amorphous InGaZnO4, In atom (bonded to 5 O; to 6 O without the defect; 2.25 Å from the defect) at an O vacancy (charge +2; the missing O was bonded to 3 In and 1 Ga; nearest metals Ga at 2.1 Å, In at 2.3 Å, In at 2.4 Å, In at 2.5 Å and Zn at 3.1 Å) by HSE06 on r2SCAN geometries (remark: such values missed their lab check, which had only other elements; a learned potential made the glass; includes a lasting rearrangement of the glass) => quadrupole coupling C_Q of ¹¹⁵In -190 MHz